| Crystal | Symmetry | Method | Result |
|---|---|---|---|
| InNi4Yb7Ge12 | P4/m, No. 83 | r2SCAN meta-GGA | permittivity at 633 nm (ε1) 3.8 |
| Co2MnGe | Fm-3m | r2SCAN meta-GGA | permittivity at 633 nm (ε2) 9.9 |
| Ir2MgSi | P4/mmm, No. 123 | r2SCAN meta-GGA | permittivity at 633 nm (ε1) 0.07 |
| pyrochlore Ir2Ca2O7 | - | r2SCAN meta-GGA | permittivity at 633 nm (ε1) -0.38; permittivity at 633 nm (ε2) 0.72 |
| Pd4Pu3 | R-3, No. 148 | r2SCAN meta-GGA | permittivity at 633 nm (ε1) -1.6 |
| Al2IrRh | Fm-3m, No. 225 | r2SCAN meta-GGA | permittivity at 633 nm (ε1) 0.42 |
| dinickel phosphide (Ni2P) | P-62m, No. 189 | r2SCAN meta-GGA | permittivity at 633 nm (ε1) 0.34 |
| GaFe6Si | P4/mmm, No. 123 | r2SCAN meta-GGA | permittivity at 633 nm (ε1) -0.13 |
| Fe4MnB2P | I4/mcm, No. 140 | r2SCAN meta-GGA | permittivity at 633 nm (ε1) -0.54 |
| Co5Fe4 | I4/mmm, No. 139 | r2SCAN meta-GGA | permittivity at 633 nm (ε1) -2.7 |
| Pt5P2 | C2/c, No. 15 | r2SCAN meta-GGA | permittivity at 633 nm (ε1) 0.71 |
| Cr5B2P | I4/mcm, No. 140 | r2SCAN meta-GGA | permittivity at 633 nm (ε1) 1.6 |
| Mn2USi2 | I4/mmm, No. 139 | r2SCAN meta-GGA | permittivity at 633 nm (ε1) 1.3; permittivity at 633 nm (ε2) 20 |